Calculated properties

Calculations on the neutral phosphorus self-interstitial (P_i) in ordered In0.75Al0.25P0.25Sb0.75 (space group Pmm2, no. 25) (calculated in a cell of 32 atoms) with rMS-RPBEl yield a calculated energy separation between the highest filled and lowest empty states of 0.118 eV.
With HISS, we obtain for In2PAs (space group Pca21) a calculated VBM–CBM gap of 0.23 eV.
Calculations on Sn3P2Se6 (space group P-3, no. 147) with r2SCAN yield a V/N of 27.6 Å^3/atom.
Calculations on a niobium-on-molybdenum substitution (NbMo) in MoPt2Cu (space group P4/mmm, no. 123) (site fraction 1/8) with PET-MAD-S 1.6 (machine-learned potential) yield a substitutional energy of -0.93 eV.
With r2SCAN+D4, we obtain for the (11-20) surface of In5P3As2 (space group R-3m) (5.8 Å film) (remark: doubtful: it includes the strain energy of another functional's geometry) a surface energy σ of 0.78 J/m^2.
With r2SCAN, we obtain for a neutral As-on-Al antisite (site 1 of 3) in Ga4Al3AsSb6 (space group P1) (42-atom cell) (remark: doubtful) a net magnetic moment of the simulation cell (spin only) of 0.222 μB and a largest atomic spin magnetic moment of 0.029 μB.
With LDA, we obtain for a neutral oxygen vacancy defect (VO) (site 2 of 4) in BaGa4O7 (space group C2/c, no. 15) (24-atom supercell, elemental reference states) (remark: doubtful: it includes the strain energy of another functional's geometry) an E_form of 4.73 eV.
Calculations on a silicon-on-arsenic substitution (SiAs) (site 3 of 5) in ordered In0.5Ga0.5P0.375As0.625 (space group Pm, no. 6) (site fraction 1/10) with PBEsol (remark: doubtful) yield a substitutional energy of 1.29 eV.
With MS1, we obtain for Ce2Br5 (space group P2_1/m, no. 11) (remark: doubtful: differences from other cells or methods may come from unequal k-meshes, smearings or other settings) a spin polarization near the Fermi level of 99.65 %.
Calculations on Pt3B2 (space group R-3c, no. 167) with r2SCAN+SOC yield a ΔHf of -0.21 eV/atom.
Calculations on the (001) surface plane of Co4Pt3 (space group I4/mmm, no. 139) (slab thickness = 12.5 Å) with PBEsol yield a WF of 5.62 eV.
With PBEsol, we obtain for Ti2Ni5Pd (space group I4/mmm, no. 139) a V/N of 11.8 Å^3/atom.
With PBEsol, we obtain for the (100) surface plane of FePd3Cu (space group Cmcm, no. 63) (slab thickness = 5.8 Å) a net magnetic moment μ of 0.87 μB/atom.
With r2SCAN+SOC, we obtain for a magnesium-on-aluminum substitution (MgAl) in A15 Mo3Al (site fraction 1/8) a density of electronic states g(E) within roughly 0.4 eV on either side of the Fermi level of 0.411 states/eV per atom.
Calculations on a neutral scandium-on-bismuth antisite (ScBi) in ScBiO3 (space group P-1, no. 2) (calculated in a cell of 30 atoms) with DSH (remark: doubtful: the cells may differ in a second way, such as a distortion that only some of them made, so their differences needn't come from the stated change) yield a calculated widest gap in the density of states around EF of 4.061 eV and a calculated energy separation between the highest filled and lowest empty states of 4.061 eV.
With v2-sregTM, we obtain for La5Sb3Br (space group P6_3/mcm, no. 193) a density of electronic states g(E) within roughly 0.4 eV on either side of the Fermi level of 0.758 states/eV per atom.
With r2SCAN, we obtain for ordered PtPdSi0.5Ge0.5 (space group P4mm, no. 99) a cell parameter a of 3.838 Å, a unit-cell edge length c of 6.321 Å, a calculated density of 12.55 g/cc, a mean NN distance of 2.376 Å and a ⟨dNN⟩ for Pd of 2.338 Å.
Calculations on SrLaAgSe3 (space group P2_1/m, no. 11) with r2SCAN+SOC yield a reciprocal of the direction-averaged inverse hole effective mass of 0.540 m_e.
With HSE06, we obtain for the (010) surface plane of Y3Co2Sn3 (space group C2/m, no. 12) (slab thickness = 6.5 Å) a density of electronic states g(E) within roughly 0.2 eV on either side of the Fermi level of 0.542 states/eV per atom.
With HSE06, we obtain for the (001) surface plane of cesium bromodiiodide (CsI2Br) (space group Pnma, no. 62) (slab thickness = 9.7 Å) a calculated VBM–CBM gap of 3.08 eV.
Calculations on the (010) surface plane of Pd6Ag5Bi (space group Cmmm, no. 65) (slab thickness = 18.7 Å) with r2SCAN yield a density of electronic states g(E) within roughly 0.2 eV on either side of the Fermi level of 0.294 states/eV per atom.
With PBEsol, we obtain for KLi2As (space group R-3m, no. 166) a bulk modulus B of 21 GPa.
Calculations on Mg3Y2Lu2Co2 (space group P2/m, no. 10) with optB88-vdW (remark: doubtful: it includes the strain energy of another functional's geometry) yield a ΔE_mix vs. P2/m Mg3Y4Co2 and P2/m Mg3Lu4Co2 of 9.343 meV atom⁻¹.
Calculations on Y2Pt (space group Pnma, no. 62) with r2SCAN+D3(BJ)-ATM (remark: doubtful: it includes the strain energy of another functional's geometry) yield a ΔHf of -1.02 eV/atom.
Calculations on a tantalum-on-niobium substitution (Ta_Nb) in NbWV2S8 (space group P3m1, no. 156) (site fraction 1/4) with HISS yield a net magnetic moment of the simulation cell (spin only) of 12.05 μB and a largest atomic spin magnetic moment of 1.164 μB.
With rVV10, we obtain for a sheet of TlNbOBr4 (space group C2, no. 5) (2L) an energy of cleavage of 0.32 J/m^2.
With r2SCAN, we obtain for a neutral P interstitial in Ta2BP (space group P63/mmc) (32-atom cell, from the pure elements) an E_form of 3.64 eV.
Calculations on the (010) surface plane of ordered Sn0.4Ge0.6Se0.8Te0.2 (space group Cm, no. 8) (slab thickness = 4.1 Å) with r2SCAN+SOC (remark: doubtful: it includes the strain energy of another functional's geometry) yield a surface energy σ of 0.18 J/m^2.
Calculations on ScTi2Ir9 (space group P4/mmm, no. 123) with HSE06 yield a bulk modulus B of 310 GPa.
Calculations on the (11-20) surface plane of BaIr (space group R-3m, no. 166) (slab thickness = 6.5 Å) with HSEsol yield a net magnetic moment μ of 0.16 μB/atom.
Calculations on the neutral hydrogen interstitial (H_i) in TiNb2Zn6 (space group P6/mmm, no. 191) (calculated in a cell of 27 atoms) with PBEsol yield a density of electronic states g(E) within roughly 0.4 eV on either side of the Fermi level of 0.541 states/eV per atom.
With PBEsol, we obtain for the (110) surface of Fe5GaAl4 (space group P4/mmm) (4.0 Å film) a mean NN distance of 2.527 Å, a film thickness (nucleus to nucleus) of 2.831 Å and a closest atom–atom distance of 2.504 Å.